Simulation summary

r²SCAN predicts that ZrOsSi (zirconium osmium silicide) in Pnma, no. 62 has an elongation ratio of the Wulff shape of 1.06, an equilibrium morphology flatness of 1.08, a proportion of the equilibrium particle surface occupied by the dominant facet type of 30 %, an average surface energy of the equilibrium crystal shape of 2.271 J/m^2, a ΔE_f (5 nm particle) of -0.616 eV atom⁻¹ and a sphericity of the Wulff shape of 0.95.

r²SCAN predicts that Zr4CN3 in R-3m, no. 166 has an elongation ratio of the Wulff shape of 1, an equilibrium morphology flatness of 1, a proportion of the equilibrium particle surface occupied by the dominant facet type of 95.6 %, an average surface energy of the equilibrium crystal shape of 1.63 J/m^2, a ΔE_f (5 nm particle) of -1.545 eV atom⁻¹ and a sphericity of the Wulff shape of 0.81.

r2SCAN+rVV10 gives BaIn2Te4 (barium indium telluride) in Cccm, no. 66 an elongation ratio of the Wulff shape of 1.4, an equilibrium morphology flatness of 1.02, a proportion of the equilibrium particle surface occupied by the dominant facet type of 47 %, an average surface energy of the equilibrium crystal shape of 0.37 J/m^2, a ΔE_f (5 nm particle) of -0.843 eV atom⁻¹ and a sphericity of the Wulff shape of 0.90.

r²SCAN gives Cs2Li3GaO4 (cesium lithium gallium oxide) in Ibam, no. 72 an elongation ratio of the Wulff shape of 1.069, an equilibrium morphology flatness of 2.19, a proportion of the equilibrium particle surface occupied by the dominant facet type of 43 %, an average surface energy of the equilibrium crystal shape of 0.46 J/m^2, a ΔE_f (5 nm particle) of -1.854 eV atom⁻¹ and a sphericity of the Wulff shape of 0.83.

r²SCAN gives La5Ir19P12 (lanthanum iridium phosphide) in P-62m, no. 189 an elongation ratio of the Wulff shape of 1, an equilibrium morphology flatness of 1.134, a proportion of the equilibrium particle surface occupied by the dominant facet type of 48 %, an average surface energy of the equilibrium crystal shape of 1.24 J/m^2, a ΔE_f (5 nm particle) of -0.695 eV atom⁻¹ and a sphericity of the Wulff shape of 0.95.

r2SCAN+rVV10 predicts that Pd3Te8 (palladium telluride) in R-3, no. 148 (remark: with most of the surface rearranged) has an elongation ratio of the Wulff shape of 1.07, an equilibrium morphology flatness of 1, a proportion of the equilibrium particle surface occupied by the dominant facet type of 32 %, an average surface energy of the equilibrium crystal shape of 0.517 J/m^2, a ΔE_f (5 nm particle) of -0.151 eV atom⁻¹ and a sphericity of the Wulff shape of 0.96.

r²SCAN predicts that GeSi3O8 in P3221 (remark: with most of the surface rearranged) has an elongation ratio of the Wulff shape of 1.14, an equilibrium morphology flatness of 1, a proportion of the equilibrium particle surface occupied by the dominant facet type of 52 %, an average surface energy of the equilibrium crystal shape of 1.49 J/m^2, a ΔE_f (5 nm particle) of -2.541 eV atom⁻¹ and a sphericity of the Wulff shape of 0.91.

r2SCAN+rVV10 predicts that Lu2SI2 in R-3m, no. 166 has an elongation ratio of the Wulff shape of 1, an equilibrium morphology flatness of 4.354, a proportion of the equilibrium particle surface occupied by the dominant facet type of 64 %, an average surface energy of the equilibrium crystal shape of 0.29 J/m^2, a ΔE_f (5 nm particle) of -1.601 eV atom⁻¹ and a sphericity of the Wulff shape of 0.66.

r²SCAN predicts that Yb(NO3)3 in P21/c has an elongation ratio of the Wulff shape of 1.04 and a proportion of the equilibrium particle surface occupied by the dominant facet type of 76 %.

r2SCAN+rVV10 predicts that chalcopyrite CuGaTe2 has an elongation ratio of the Wulff shape of 1.108, an equilibrium morphology flatness of 1, a proportion of the equilibrium particle surface occupied by the dominant facet type of 53 %, an average surface energy of the equilibrium crystal shape of 0.53 J/m^2, a ΔE_f (5 nm particle) of -0.204 eV atom⁻¹ and a sphericity of the Wulff shape of 0.92.

r²SCAN gives intermetallic Ti4Zn3Ga in Pmmm, no. 47 an elongation ratio of the Wulff shape of 1.1, an equilibrium morphology flatness of 1.01, an average surface energy of the equilibrium crystal shape of 1.841 J/m^2, a ΔE_f (5 nm particle) of -0.116 eV atom⁻¹ and a sphericity of the Wulff shape of 0.94.

r2SCAN+rVV10 gives MnTi3Se6 (manganese titanium selenide) in R-3, no. 148 an elongation ratio of the Wulff shape of 1, an equilibrium morphology flatness of 1.16, a proportion of the equilibrium particle surface occupied by the dominant facet type of 42 %, an average surface energy of the equilibrium crystal shape of 0.61 J/m^2, a ΔE_f (5 nm particle) of -1.176 eV atom⁻¹ and a sphericity of the Wulff shape of 0.91.